Simulation summary

nickel monoaluminide (NiAl) [Pm-3m, no. 221], vacancy-mediated migration of K, substitutional on the Ni site, paired with a Ni vacancy, chemical potentials limited by the elemental phases or spontaneous vacancy formation, competing compounds neglected / optB86b-vdW on r²SCAN geometries (remark: the same calculation in r2SCAN missed its lab check; may not be converged with the cell's size; an upper bound; diffusion in real samples may be far faster) / activation energy for diffusion including vacancy formation in the nickel-rich limit 3.37 eV / activation energy for diffusion including vacancy formation in the aluminum-rich limit 2.31 eV
Ta2AlC (tantalum aluminum carbide) [P63/mmc, no. 194], vacancy-mediated migration of Bi, substituting for Al, as a complex with a vacant Al site / r2SCAN meta-GGA (remark: this method missed its lab check; may not be converged with the cell's size; diffusion in real samples may be far faster) / activation energy of diffusion with equilibrium vacancies, referenced to bulk Al 3.01 eV
MoP [P-6m2], In migration by the vacancy mechanism, on Mo's site, paired with a vacancy of Mo, rich limits set by the pure elements or spontaneous vacancies, ignoring other compounds / PBEsol on r²SCAN geometries (remark: the same calculation in r2SCAN missed its lab check; a structure wasn't relaxed in its final electronic state; a saddle isn't fully relaxed; diffusion in real samples may be far faster) / activation energy for diffusion including vacancy formation in the molybdenum-rich limit 6.15 eV / activation energy for diffusion including vacancy formation in the phosphorus-rich limit 4.62 eV
intermetallic ScAl [Pm-3m, no. 221], Al vacancy migration, self-diffusion, chemical potentials bounded by the elemental phases or spontaneous vacancy formation, competing compounds not considered / PBEsol on r²SCAN geometries (remark: the same calculation in r2SCAN missed its lab check; the whole cell distorts, so it may depend on the cell's size; an upper bound; diffusion in real samples may be far faster) / activation energy for diffusion including vacancy formation in the scandium-rich limit 3.15 eV / activation energy for diffusion including vacancy formation in the aluminum-rich limit 4.09 eV
Ti2AlN (titanium aluminum nitride) [P63/mmc, no. 194], vacancy-mediated migration of Au, substituting for Al, as a complex with a vacant Al site / r2SCAN meta-GGA (remark: this method missed its lab check; diffusion in real samples may be far faster) / activation energy of diffusion with equilibrium vacancies, referenced to bulk Al 4.01 eV
tantalum mononitride (TaN) [P-6m2, no. 187], vacancy-mediated migration of K, substitutional on the Ta site, paired with a Ta vacancy, chemical potentials limited by the elemental phases or spontaneous vacancy formation, competing compounds neglected / r2SCAN meta-GGA (remark: this method missed its lab check; a structure wasn't relaxed in its final electronic state; diffusion in real samples may be far faster) / activation energy for diffusion including vacancy formation in the tantalum-rich limit 6.57 eV / activation energy for diffusion including vacancy formation in the nitrogen-rich limit 3.91 eV
vanadium mononitride (VN) [P-6m2, no. 187], vacancy-mediated migration of Pt, substitutional on the V site, paired with a V vacancy, chemical potentials limited by the elemental phases or spontaneous vacancy formation, competing compounds neglected / optB86b-vdW on r²SCAN geometries (remark: the same calculation in r2SCAN missed its lab check; a structure wasn't relaxed in its final electronic state; diffusion in real samples may be far faster) / activation energy for diffusion including vacancy formation in the vanadium-rich limit 6.82 eV / activation energy for diffusion including vacancy formation in the nitrogen-rich limit 4.08 eV
rhenium (Re) [P63/mmc, no. 194], vacancy-mediated migration of Be, substituting for Re, as a complex with a vacant Re site / PBEsol on r²SCAN geometries (remark: the same calculation in r2SCAN missed its lab check on differences between solutes) / Q with thermal equilibrium vacancies 4.88 eV / activation energy for diffusion with a frozen-in vacancy concentration 1.38 eV
MoSi2 [I4/mmm], Ca migration by the vacancy mechanism, on Si's site, paired with a vacancy of Si, rich limits set by the pure elements or spontaneous vacancies, ignoring other compounds / PBEsol on r²SCAN geometries (remark: the same calculation in r2SCAN missed its lab check; may not be converged with the cell's size; diffusion in real samples may be far faster) / activation energy for diffusion including vacancy formation in the molybdenum-rich limit 2.01 eV / activation energy for diffusion including vacancy formation in the silicon-rich limit 2.91 eV
niobium mononitride (NbN) [P-6m2, no. 187], vacancy-mediated migration of Pd, substitutional on the N site, paired with a N vacancy, chemical potentials limited by the elemental phases or spontaneous vacancy formation, competing compounds neglected / RPBE on r²SCAN geometries (remark: the same calculation in r2SCAN missed its lab check; an upper bound; diffusion in real samples may be far faster) / activation energy for diffusion including vacancy formation in the niobium-rich limit 4.09 eV / activation energy for diffusion including vacancy formation in the nitrogen-rich limit 6.00 eV
MoC [P-6m2], Zn migration by the vacancy mechanism, on Mo's site, paired with a vacancy of Mo, rich limits set by the pure elements or spontaneous vacancies, ignoring other compounds / RPBE on r²SCAN geometries (remark: the same calculation in r2SCAN missed its lab check; diffusion in real samples may be far faster) / activation energy for diffusion including vacancy formation in the molybdenum-rich limit 7.74 eV / activation energy for diffusion including vacancy formation in the carbon-rich limit 7.37 eV
zirconium mononitride (ZrN) [Fm-3m, no. 225], vacancy-mediated migration of Be, substitutional on the Zr site, paired with a Zr vacancy, chemical potentials limited by the elemental phases or spontaneous vacancy formation, competing compounds neglected / PBEsol on r²SCAN geometries (remark: the same calculation in r2SCAN missed its lab check; diffusion in real samples may be far faster) / activation energy for diffusion including vacancy formation in the zirconium-rich limit 6.00 eV / activation energy for diffusion including vacancy formation in the nitrogen-rich limit 3.03 eV
rhodium aluminide (RhAl) [Pm-3m, no. 221], vacancy-mediated migration of Ta, substitutional on the Rh site, paired with a Rh vacancy, chemical potentials limited by the elemental phases or spontaneous vacancy formation, competing compounds neglected / PBEsol on r²SCAN geometries (remark: the same calculation in r2SCAN missed its lab check; an upper bound; diffusion in real samples may be far faster) / activation energy for diffusion including vacancy formation in the rhodium-rich limit 5.39 eV / activation energy for diffusion including vacancy formation in the aluminum-rich limit 3.46 eV
W [Im-3m], Hf migration by the vacancy mechanism, on W's site, paired with a vacancy of W / optB86b-vdW on r²SCAN geometries (remark: the same calculation in r2SCAN missed its lab check on differences between solutes) / Q with thermal equilibrium vacancies 4.97 eV / activation energy for diffusion with a frozen-in vacancy concentration 1.69 eV
titanium monosilicide (TiSi) [Pnma, no. 62], vacancy-mediated migration of Au, on the Si site, paired with a V_Si, axes b < c < a, rich limits from the pure elements or spontaneous vacancy formation, competing phases ignored / PBEsol on r²SCAN geometries (remark: the same calculation in r2SCAN missed its lab check; diffusion in real samples may be far faster) / activation energy for diffusion including vacancy formation in the titanium-rich limit 4.24 eV / activation energy for diffusion including vacancy formation in the silicon-rich limit 5.95 eV
NbAl3 [I4/mmm], W migration by the vacancy mechanism, starting from W on Al's site and a vacancy of Al, whose lowest pair has W moved to Nb's site, rich limits set by the pure elements or spontaneous vacancies, ignoring other compounds / optB86b-vdW on r²SCAN geometries (remark: the same calculation in r2SCAN missed its lab check; an upper bound; diffusion in real samples may be far faster) / activation energy for diffusion including vacancy formation in the niobium-rich limit 2.16 eV / activation energy for diffusion including vacancy formation in the aluminum-rich limit 2.72 eV
purple gold (AuAl2) [Fm-3m, no. 225], vacancy-mediated migration of Nb, substitutional on the Al site, paired with an Al vacancy, chemical potentials limited by the elemental phases or spontaneous vacancy formation, competing compounds neglected / PBEsol on r²SCAN geometries (remark: the same calculation in r2SCAN missed its lab check; diffusion in real samples may be far faster) / activation energy for diffusion including vacancy formation in the gold-rich limit 2.18 eV / activation energy for diffusion including vacancy formation in the aluminum-rich limit 2.86 eV
nickel disilicide (NiSi2) [Fm-3m, no. 225], vacancy-mediated migration of Cu, substitutional on the Ni site, paired with a Ni vacancy, chemical potentials limited by the elemental phases or spontaneous vacancy formation, competing compounds neglected / optB86b-vdW on r²SCAN geometries (remark: the same calculation in r2SCAN missed its lab check; an upper bound; diffusion in real samples may be far faster) / activation energy for diffusion including vacancy formation in the nickel-rich limit 5.02 eV / activation energy for diffusion including vacancy formation in the silicon-rich limit 4.04 eV
zirconium (Zr) [P63/mmc, no. 194], vacancy-mediated migration of Ir, substituting for Zr, as a complex with a vacant Zr site / PBEsol on r²SCAN geometries (remark: the same calculation in r2SCAN missed its lab check on differences between solutes) / Q with thermal equilibrium vacancies 2.94 eV / activation energy for diffusion with a frozen-in vacancy concentration 0.77 eV
TiAlN2 (titanium aluminum nitride) [I41/amd, no. 141], vacancy-mediated migration of In, atomically ordered alloy, impurity substituting for nitrogen and paired with a vacant nitrogen site / optB86b-vdW on r²SCAN geometries (remark: the same calculation in r2SCAN missed its lab check; an upper bound; diffusion in real samples may be far faster) / diffusion activation energy at the equilibrium vacancy concentration, N2 reference 5.91 eV
CoSi2 [Fm-3m], Pt migration by the vacancy mechanism, starting from Pt on Si's site and a vacancy of Si, whose lowest pair has Pt moved to Co's site, rich limits set by the pure elements or spontaneous vacancies, ignoring other compounds / RPBE on r²SCAN geometries (remark: the same calculation in r2SCAN missed its lab check; a structure wasn't relaxed in its final electronic state; an upper bound; diffusion in real samples may be far faster) / activation energy for diffusion including vacancy formation in the cobalt-rich limit 2.36 eV / activation energy for diffusion including vacancy formation in the silicon-rich limit 2.98 eV
ruthenium metal (Ru) [P63/mmc, no. 194], vacancy-mediated migration of Sc, substituting for Ru, as a complex with a vacant Ru site / optB86b-vdW on r²SCAN geometries (remark: the same calculation in r2SCAN missed its lab check on differences between solutes) / Q with thermal equilibrium vacancies 4.76 eV / activation energy for diffusion with a frozen-in vacancy concentration 1.82 eV
intermetallic Ni2Al3 [P-3m1, no. 164], vacancy-mediated migration of Zn, substitutional on the Ni site, paired with a Ni vacancy, chemical potentials limited by the elemental phases or spontaneous vacancy formation, competing compounds neglected / optB86b-vdW on r²SCAN geometries (remark: the same calculation in r2SCAN missed its lab check; an upper bound; diffusion in real samples may be far faster) / activation energy for diffusion including vacancy formation in the nickel-rich limit 4.57 eV / activation energy for diffusion including vacancy formation in the aluminum-rich limit 3.03 eV
dimolybdenum carbide (Mo2C) [Pbcn, no. 60], vacancy-mediated migration of Be, Mo-site substitution plus Mo vacancy, a < c < b cell convention, element-rich limits at the elemental phases or spontaneous vacancy onset, ignoring other compounds / optB86b-vdW on r²SCAN geometries (remark: the same calculation in r2SCAN missed its lab check; diffusion in real samples may be far faster) / activation energy for diffusion including vacancy formation in the molybdenum-rich limit 4.83 eV / activation energy for diffusion including vacancy formation in the carbon-rich limit 4.55 eV
nickel monosilicide (NiSi) [Pnma, no. 62], vacancy-mediated migration of Ir, substitutional on the Ni site, paired with a Ni vacancy, b < a < c setting, chemical potentials limited by the elemental phases or spontaneous vacancy formation, competing compounds neglected / optB86b-vdW on r²SCAN geometries (remark: the same calculation in r2SCAN missed its lab check; diffusion in real samples may be far faster) / activation energy for diffusion including vacancy formation in the nickel-rich limit 4.63 eV / activation energy for diffusion including vacancy formation in the silicon-rich limit 3.65 eV
RuSi [Pm-3m], Ga migration by the vacancy mechanism, on Ru's site, paired with a vacancy of Ru, rich limits set by the pure elements or spontaneous vacancies, ignoring other compounds / PBEsol on r²SCAN geometries (remark: the same calculation in r2SCAN missed its lab check; may not be converged with the cell's size; diffusion in real samples may be far faster) / activation energy for diffusion including vacancy formation in the ruthenium-rich limit 4.95 eV / activation energy for diffusion including vacancy formation in the silicon-rich limit 4.03 eV
trinickel silicide (Ni3Si) [Pm-3m, no. 221], vacancy-mediated migration of Au, substitutional on the Ni site, paired with a Ni vacancy, chemical potentials limited by the elemental phases or spontaneous vacancy formation, competing compounds neglected / PBEsol on r²SCAN geometries (remark: the same calculation in r2SCAN missed its lab check; an upper bound; diffusion in real samples may be far faster) / activation energy for diffusion including vacancy formation in the nickel-rich limit 2.64 eV / activation energy for diffusion including vacancy formation in the silicon-rich limit 1.93 eV
intermetallic Ru2Al3 [I4/mmm, no. 139], vacancy-mediated migration of Ni, substitutional on the Al site, paired with an Al vacancy, chemical potentials limited by the elemental phases or spontaneous vacancy formation, competing compounds neglected / RPBE on r²SCAN geometries (remark: the same calculation in r2SCAN missed its lab check; an upper bound; diffusion in real samples may be far faster) / activation energy for diffusion including vacancy formation in the ruthenium-rich limit 2.50 eV / activation energy for diffusion including vacancy formation in the aluminum-rich limit 3.62 eV
ditantalum nitride (Ta2N) [P-31m, no. 162], vacancy-mediated migration of Pt, substitutional on the Ta site, paired with a Ta vacancy, chemical potentials limited by the elemental phases or spontaneous vacancy formation, competing compounds neglected / r2SCAN meta-GGA (remark: this method missed its lab check; diffusion in real samples may be far faster) / activation energy for diffusion including vacancy formation in the tantalum-rich limit 5.72 eV / activation energy for diffusion including vacancy formation in the nitrogen-rich limit 4.17 eV
V2AlC [P63/mmc], Zn migration by the vacancy mechanism, on Al's site, paired with a vacancy of Al / optB86b-vdW on r²SCAN geometries (remark: the same calculation in r2SCAN missed its lab check; diffusion in real samples may be far faster) / activation energy of diffusion with equilibrium vacancies, referenced to bulk Al 3.66 eV
tantalum disilicide (TaSi2) [P6222, no. 180], vacancy-mediated migration of Ca, substitutional on the Si site, paired with a Si vacancy, chemical potentials limited by the elemental phases or spontaneous vacancy formation, competing compounds neglected / PBEsol on r²SCAN geometries (remark: the same calculation in r2SCAN missed its lab check; diffusion in real samples may be far faster) / activation energy for diffusion including vacancy formation in the tantalum-rich limit 2.07 eV / activation energy for diffusion including vacancy formation in the silicon-rich limit 2.95 eV
intermetallic RuTi [Pm-3m, no. 221], vacancy-mediated migration of Li, substitutional on the Ru site, paired with a Ru vacancy, chemical potentials limited by the elemental phases or spontaneous vacancy formation, competing compounds neglected / PBEsol on r²SCAN geometries (remark: the same calculation in r2SCAN missed its lab check; an upper bound; diffusion in real samples may be far faster) / activation energy for diffusion including vacancy formation in the ruthenium-rich limit 6.79 eV / activation energy for diffusion including vacancy formation in the titanium-rich limit 5.28 eV